DFT results

| Crystal | Space group | Theory | Reflectivity at 450 nm [%] | Reflectivity at 550 nm [%] | Reflectivity at 633 nm [%] | Reflectivity at 650 nm [%] |
|---|---|---|---|---|---|---|
| O₉Sr₂Ta₅ | No. 123 | r²SCAN | 30 | 25 | 34 | 35 |
| Mo₂NbTi | No. 123 | r²SCAN | 55 | 56 | 57 | 57 |